Calculations on orthorhombic Sr2Mg2HfScPt4 (#21) with HSE yield a polycrystalline transverse sound velocity of 1.729 km s⁻¹ and an elastic-constant Debye temperature TD of 204.7 K.

Calculations on orthorhombic K2Ca2I5Br (#38) with PET-OMat-S+D3(BJ) (machine-learned potential) yield a polycrystalline transverse sound velocity of 1.487 km s⁻¹ and an elastic-constant Debye temperature TD of 147.4 K.

With GGA-PBEsol, we obtain for Sn6S3Te2Se (Cm) a polycrystalline transverse sound velocity of 2.107 km s⁻¹ and an elastic-constant Debye temperature TD of 234.1 K.

With r²SCAN, we obtain for trigonal intermetallic ZrSc2Al9 (#164) a polycrystalline transverse sound velocity of 4.736 km s⁻¹ and an elastic-constant Debye temperature TD of 604.7 K.

With PET-MAD-S 1.6 (machine-learned potential), we obtain for Cu2ZnGeSeS2Te (Cm) a polycrystalline transverse sound velocity of 2.367 km s⁻¹ and an elastic-constant Debye temperature TD of 283.9 K.

Calculations on cubic scandium aluminum tin carbide (Sc6AlSnC2) (#225) with DFT-LDA yield a polycrystalline transverse sound velocity of 4.716 km s⁻¹, an elastic-constant Debye temperature TD of 597.6 K and a ΔH_mix relative to Sc3AlC (Pm-3m) and Sc3SnC (Pm-3m) of -18.11 meV/atom.

Calculations on monoclinic cesium rubidium thallium bromide (Cs2Rb2TlBr5) (#5) with MACE-MPA-0 (machine-learned potential) yield a polycrystalline transverse sound velocity of 1.228 km s⁻¹ and an elastic-constant Debye temperature TD of 114.5 K.

Calculations on triclinic LiAgIn2Se3Te (#1) with GGA-PBEsol yield a polycrystalline transverse sound velocity of 1.594 km s⁻¹ and an elastic-constant Debye temperature TD of 175.7 K.

Calculations on tetragonal GaAl4As2Sb3 (#119) with GGA-PBEsol yield a polycrystalline transverse sound velocity of 2.727 km s⁻¹ and an elastic-constant Debye temperature TD of 302.5 K.

Calculations on tetragonal barium chromium oxide (Ba2CrO4) (#139) with GGA-PBEsol yield a polycrystalline transverse sound velocity of 2.792 km s⁻¹ and an elastic-constant Debye temperature TD of 383.6 K.

Calculations on orthorhombic intermetallic Co9Al2Ga (#71) with SevenNet-0 (machine-learned potential) yield a polycrystalline transverse sound velocity of 2.683 km s⁻¹ and an elastic-constant Debye temperature TD of 400.9 K.

With r²SCAN, we obtain for orthorhombic HfSn2GeO8 (#65) a polycrystalline transverse sound velocity of 3.821 km s⁻¹ and an elastic-constant Debye temperature TD of 562.2 K.

Calculations on orthorhombic Mg3Te2Se (#71) with GGA-PBEsol yield a polycrystalline transverse sound velocity of 2.751 km s⁻¹ and an elastic-constant Debye temperature TD of 314.9 K.

Calculations on monoclinic Ga4Al2N4SbP (#8) with PET-OMat-S (machine-learned potential) yield a polycrystalline transverse sound velocity of 3.502 km s⁻¹ and an elastic-constant Debye temperature TD of 470.4 K.

With HSE, we obtain for K2Na2MgZn3P4 (Fmm2) a polycrystalline transverse sound velocity of 2.640 km s⁻¹ and an elastic-constant Debye temperature TD of 310.8 K.

With GGA-PBEsol, we obtain for orthorhombic barium calcium sulfide (BaCa3S4) (#65) a polycrystalline transverse sound velocity of 3.296 km s⁻¹ and an elastic-constant Debye temperature TD of 373.6 K.

With PET-OMat-S (machine-learned potential), we obtain for triclinic intermetallic Nb8MoW (#2) a polycrystalline transverse sound velocity of 1.502 km s⁻¹ and an elastic-constant Debye temperature TD of 195.2 K.

With GGA-PBEsol, we obtain for monoclinic Ca2SiO4 (#11) a polycrystalline transverse sound velocity of 3.599 km s⁻¹ and an elastic-constant Debye temperature TD of 511.3 K.

Calculations on rhombohedral barium calcium silicide (BaCa3Si8) (#155) with MACE-MPA-0 (machine-learned potential) yield a polycrystalline transverse sound velocity of 2.546 km s⁻¹ and an elastic-constant Debye temperature TD of 302.2 K.

With GGA-PBEsol, we obtain for tetragonal manganese aluminum germanide (Mn4Al3Ge) (#123) a polycrystalline transverse sound velocity of 3.306 km s⁻¹ and an elastic-constant Debye temperature TD of 478.1 K.

Calculations on monoclinic Cs6Au2IBr3 (#5) with GGA-PBEsol yield a polycrystalline transverse sound velocity of 1.058 km s⁻¹ and an elastic-constant Debye temperature TD of 97.10 K.

With GGA-PBEsol, we obtain for monoclinic Sr3Ca2ZnN3Cl3 (#8) a polycrystalline transverse sound velocity of 2.912 km s⁻¹ and an elastic-constant Debye temperature TD of 356.8 K.

Calculations on monoclinic lanthanum aluminum indium telluride (LaAl2In3Te6) (#8) with PET-OMat-S (machine-learned potential) yield a polycrystalline transverse sound velocity of 1.472 km s⁻¹ and an elastic-constant Debye temperature TD of 154.1 K.

With MACE-MPA-0 (machine-learned potential), we obtain for tetragonal intermetallic Ta10VMo (#139) a polycrystalline transverse sound velocity of 1.647 km s⁻¹ and an elastic-constant Debye temperature TD of 213.2 K.

With GGA-PBEsol, we obtain for tetragonal MgHgSiGeP4 (#82) a polycrystalline transverse sound velocity of 2.849 km s⁻¹ and an elastic-constant Debye temperature TD of 341.4 K.

With SevenNet-l3i5 (machine-learned potential), we obtain for Ta2HfNbC2 (P-1) a polycrystalline transverse sound velocity of 2.620 km s⁻¹ and an elastic-constant Debye temperature TD of 357.1 K.

Calculations on monoclinic intermetallic Mg4Pt3AuAl2 (#5) with GGA-PBEsol yield a polycrystalline transverse sound velocity of 2.316 km s⁻¹ and an elastic-constant Debye temperature TD of 296.6 K.

Calculations on orthorhombic K4SiGeP4 (#23) with GGA-PBEsol yield a polycrystalline transverse sound velocity of 2.334 km s⁻¹ and an elastic-constant Debye temperature TD of 257.7 K.

With GGA-PBEsol, we obtain for triclinic Hg6S2Te3Se (#1) a polycrystalline transverse sound velocity of 1.342 km s⁻¹ and an elastic-constant Debye temperature TD of 144.6 K.

Calculations on tetragonal Sn3SiS8 (#81) with GGA-PBEsol yield a polycrystalline transverse sound velocity of 1.709 km s⁻¹ and an elastic-constant Debye temperature TD of 190.5 K.

With GGA-PBEsol, we obtain for orthorhombic Zn6STe5 (#21) a polycrystalline transverse sound velocity of 2.128 km s⁻¹ and an elastic-constant Debye temperature TD of 237.9 K.

Calculations on orthorhombic In2SeS (#31) with GGA-PBEsol (remark: doubtful: it relaxed to a cell whose proportions differ from the given one's by over 8%) yield a polycrystalline transverse sound velocity of 1.853 km s⁻¹ and an elastic-constant Debye temperature TD of 211.1 K.